ωB97M-V//r2SCAN+rVV10 gives the reaction Ga* + 3 F* + SiBr4(g) → Ga vacancy + GaF2Br(g) + SiFBr3(g) at a top Ga atom (originally bonded to 3 F and 2 O) on fluorinated β-Ga2O3(010), with 11.6 F per nm² (1.37 nm² cell) (remark: r2SCAN+rVV10 missed its lab check on which materials etch; the surface is metastable, as it has a lower form) an overall reaction energy per removed atom of 3.79 eV.
PBEsol predicts that off-center Cl_Zr in Al3Zr (No. 139) (Strukturbericht D0_23) (remark: not checked against measurements) has a formation energy above that of the most favorable Cl site, at the Al-rich extreme where the formation energy of a native defect falls to zero of 0.00 eV, a formation energy above that of the most favorable Cl site, at the Zr-rich extreme where the formation energy of a native defect falls to zero of 1.41 eV and a defect formation energy relative to the lowest-energy Cl site, with chemical potentials halfway between their extremes of 0.00 eV.
r2SCAN predicts that an O atom (bonded to 2 Ga and 1 Zn; 3.58 Å from the defect) at interstitial H (charge -1; as a hydroxyl; nearest metals Zn at 2.3 Å, Ga at 2.3 Å, Ga at 2.5 Å, Ga at 3.2 Å and Zn at 3.3 Å) in a-GaZnO (Ga:Zn = 1:1) (remark: not checked against measurements; a learned potential made the glass; it may ionize in a larger cell; metals trap two of the electrons, and in HSE06 such forms are almost never as stable as charge +1; includes a lasting rearrangement of the glass; without the cell's charged background, about 0.2 eV higher per unit of positive charge; with the core hole its sign may differ) has an initial-state O 1s core-level shift (CLS) from the mean O binding energy in the defect-free film of -0.24 eV and an initial-state ΔBE(O 1s) vs. the same atom without the defect of 0.11 eV.
LAK on r2SCAN geometries gives an In atom (bonded to 5 O; 2.78 Å from the defect) at interstitial H (charge -1; as a hydroxyl; nearest metals Zn at 2.2 Å, Ga at 2.5 Å, Ga at 2.7 Å, In at 2.8 Å and Ga at 3.0 Å) in amorphous oxide with a metal composition of In:Ga:Zn = 1:3:2 (remark: such values missed their lab check, which had only other elements; a learned potential made the glass; it may ionize in a larger cell; metals trap two of the electrons, and in HSE06 such forms are almost never as stable as charge +1; includes a lasting rearrangement of the glass) an indium-115 quadrupolar coupling C_Q of 193 MHz.
r2SCAN+rVV10 gives isolated hafnium adatom on an unsupported 2H-MoTe2 monolayer (remark: the same atoms are lower as another defect; not checked against measurements) a neutral-defect formation energy with μ_Hf from hcp Hf of 4.53 eV.
r2SCAN predicts that a Zn atom (bonded to 4 O; 2.78 Å from the defect) at interstitial H (charge -1; as a hydroxyl; nearest metals In at 2.5 Å, In at 2.6 Å, In at 2.7 Å, Zn at 2.8 Å and In at 2.8 Å) in amorphous oxide with a metal composition of In:Ga:Zn = 3:1:1 (remark: not checked against measurements; a learned potential made the glass; metals trap two of the electrons, and in HSE06 such forms are almost never as stable as charge +1; includes a lasting rearrangement of the glass; without the cell's charged background, about 0.2 eV higher per unit of positive charge; with the core hole its sign may differ) has an initial-state Zn 1s core-level shift (CLS) from the mean Zn binding energy in the defect-free film of 0.39 eV and an initial-state ΔBE(Zn 1s) vs. the same atom without the defect of 0.12 eV.
r2SCAN+rVV10 gives the reaction GeH3* + H* → GeH2* + H2(g) (elimination from an adsorbed fragment; the group's H leaves with the other site's H) at the two atoms of one dimer (Ge-GeH3 and Ge-H) on otherwise H-covered Ge(001)-2×1 (2.56 nm² cell) (remark: the path's product lies well above the lowest) a ZPE contribution to the reaction energy, taken to the separated products of -0.15 eV.
r2SCAN on r2SCAN+rVV10 geometries predicts that one H2 molecule in MgSiO3 (amorphous) (at one supercell's bottleneck, ringed by 2 Mg, 3 Si and 5 O atoms and centred 1.98 Å from the nearest atom of the empty host, with a closest H–O contact of 1.96 Å) (remark: not checked against measurements; a learned potential made the glass; bonds of the glass change) has a permeation activation energy EP (maximum along the most favorable pathway through the glass, measured from the free gas) of 1.08 eV and an Ea for diffusion (highest transition state on the easiest route through the glass vs. the most stable site) of 1.06 eV.
HSE06 gives V_La in hexagonal La2O3 (charge 0, spin 1/2, about C1 symmetry, nucleus: La with 7 O at 2.27 to 2.93 Å, 4.74 Å from the atom with the most spin) (remark: a lower, rearranged state exists; the state is in doubt; the isotropic part lacks core polarization) a smallest-magnitude principal value of the HFC tensor A(¹³⁹La) of 1.93 MHz, a ¹³⁹La A-tensor principal component (intermediate in magnitude) of 2.05 MHz and a largest-magnitude principal value of the ¹³⁹La hyperfine tensor of 3.48 MHz.
PBEsol on HSE06 geometries predicts that N on O's site in HfZrO4 (Pc) (polar orthorhombic phase, Hf and Zr in alternate (001) planes, charge +2, spin 1/2, on the O site with 2 Hf and 1 Zr at a mean 2.11 Å, about C1 symmetry, nucleus: O with 2 Hf at 2.12 to 2.28 Å and 2 Zr at 2.16 to 2.20 Å, 2.52 Å from the atom with the most spin) has a ¹⁷O isotropic hyperfine coupling constant of -4.95 MHz, an anisotropic ¹⁷O hyperfine coupling constant b (A∥ = a + 2b) of -2.93 MHz, a ¹⁷O NQCC of -1.43 MHz and a ∫(ρ↑ − ρ↓) dV over the atom's Voronoi cell of 0.016 electrons.
r2SCAN on r2SCAN+rVV10 geometries gives the reaction Ti-O + H2O → Ti-OH + H-O of one molecule with one Ti-O bond in amorphous TiO2 (at one 1.77 Å bond picked as typical, with the attacked Ti bonded to 6 O, and the leaving O to 2 Ti at an angle of 155° to the bond) (remark: the same calculation in r2SCAN+rVV10 missed its lab check on reaction energies; a learned potential made the glass; other bonds change too; the search is unsure in glasses with a metal; the attacked bond doesn't fully break) a product-state energy with the free molecule plus empty glass as the zero of energy (negative = more stable) of 0.69 eV.
optB88-vdW//rev-vdW-DF2 predicts that CH3Br(ads) on TiSi(210) (Si-term., b < c < a) (remark: the same calculation in rev-vdW-DF2 missed its lab check) has a surface binding energy of the adsorbate, Eb (negative if bound) of -0.84 eV and an energy of formation from CH4(g), HBr(g) and H2(g) of -0.11 eV.